First-principles data

Within r2SCAN+rVV10, WN(0001) with a Pb(100) overlayer is found to have a W<sub>sep</sub> of 2.88 J m⁻², a shortest nearest-neighbour distance across the interface of 2.87 Å and a Φ(Pb) − Φ(WN) of -1.49 eV.
Within r2SCAN+rVV10, YVO<sub>4</sub>(110) with a HfN(100) overlayer (remark: this method failed a lab check: work of separation) is found to have a W<sub>sep</sub> of 1.68 J m⁻².
Ca<sub>2</sub>Pb<sub>3</sub>O<sub>8</sub> in R-3m, rhombohedral was studied in r2SCAN, where its rigidity modulus equals 41 GPa and its Young's modulus equals 109 GPa.
a film of CsH(110) on CaF<sub>2</sub>(110), fit 2 was studied in r2SCAN+rVV10 with HSE06 band edges, where its valence band offset ΔE<sub>v</sub> (positive if lower in CaF<sub>2</sub>) equals 5.33 eV and its conduction band offset ΔE<sub>c</sub> (positive if lower in CaF<sub>2</sub>) equals -0.945 eV.
Within r2SCAN+rVV10 with HSE06 band edges, Cu<sub>2</sub>SnTe<sub>3</sub>(121)/ScAlN<sub>2</sub>(100) [wurtzite (11-20)] (remark: this method failed a lab check: a barrier's change between two metals on one substrate) is found to have an E<sub>c</sub> − E<sub>F</sub> at the interface of 2.04 eV and an E<sub>F</sub> − E<sub>v</sub> at the interface of 2.17 eV.
Within r2SCAN+rVV10, YVO<sub>4</sub>(110) with a NbB<sub>2</sub>(10-11) overlayer (remark: this method failed a lab check: work of separation) is found to have a W<sub>sep</sub> of 1.06 J m⁻².
P21/c NdSe2(100) on F-43m GaAs(110) was studied in r2SCAN+rVV10 with HSE06 band edges (remark: 4f levels left out), where its valence band offset ΔE<sub>v</sub> (positive if lower in GaAs) equals -0.314 eV and its conduction band offset ΔE<sub>c</sub> (positive if lower in GaAs) equals -1.18 eV.
Within HSE06 with spin–orbit coupling, the Hg<sub>0.4375</sub>Cd<sub>0.5625</sub>Se<sub>0.375</sub>Te<sub>0.625</sub>/InPSb (Sb fraction 0.875) interface on a (110) Cd<sub>0.4375</sub>Mg<sub>0.5625</sub>Te substrate (remark: a layer has next to no gap) is found to have a valence band offset ΔE<sub>v</sub> (positive if lower in InP<sub>0.125</sub>Sb<sub>0.875</sub>) of -0.506 eV, a calculated E<sub>g</sub>(Hg<sub>0.4375</sub>Cd<sub>0.5625</sub>Se<sub>0.375</sub>Te<sub>0.625</sub>) of 0.328 eV and a calculated E<sub>g</sub>(InP<sub>0.125</sub>Sb<sub>0.875</sub>) of -0.00384 eV.
InVO<sub>4</sub>(001) with a PdCoO<sub>2</sub>(0001) overlayer was studied in r2SCAN+rVV10, where its shortest nearest-neighbour distance across the interface equals 1.96 Å and its interfacial dipole energy equals -1.14 eV.
Within r2SCAN+rVV10, Mg(0001) with a Pb(111) overlayer, fit 2 is found to have a W<sub>sep</sub> of 1.12 J m⁻², a shortest nearest-neighbour distance across the interface of 3.06 Å and a Φ(Pb) − Φ(Mg) of -0.146 eV.
Within r2SCAN+rVV10 with HSE06 band edges, a film of InGaSb<sub>2</sub>(112) [zincblende (110)] on AgAlO<sub>2</sub>(10-10) is found to have a valence band offset ΔE<sub>v</sub> (positive if lower in AgAlO<sub>2</sub>) of 2.39 eV and a conduction band offset ΔE<sub>c</sub> (positive if lower in AgAlO<sub>2</sub>) of -0.372 eV.
Cu(100) with a Pd<sub>5</sub>B<sub>2</sub>(201) overlayer, fit 3 was studied in r2SCAN+rVV10, where its W<sub>sep</sub> equals 3.29 J m⁻², its shortest nearest-neighbour distance across the interface equals 2.08 Å and its Φ(Pd<sub>5</sub>B<sub>2</sub>) − Φ(Cu) equals 0.245 eV.
Within r2SCAN+rVV10 with HSE06 band edges, Cu<sub>3</sub>Au(111) in contact with K-terminated KMgF<sub>3</sub>(001) is found to have an E<sub>c</sub> − E<sub>F</sub> at the interface of 5.43 eV.
Within r2SCAN+rVV10, AlP(110) with a VB(010) overlayer (remark: this method failed a lab check: work of separation) is found to have a W<sub>sep</sub> of 3.02 J m⁻².
Within r2SCAN+rVV10, CoAl(100) with a ZrN(100) overlayer is found to have a W<sub>sep</sub> of 3.80 J m⁻², a shortest nearest-neighbour distance across the interface of 2.00 Å and a Φ(ZrN) − Φ(CoAl) of -2.16 eV.
Within HSE06 with spin–orbit coupling, the Si<sub>0.53125</sub>Ge<sub>0.34375</sub>Sn<sub>0.125</sub>/Ge interface on a (001) Ge substrate is found to have a valence band offset ΔE<sub>v</sub> (positive if lower in Ge) of -0.235 eV and a calculated E<sub>g</sub>(Ge) of 0.716 eV.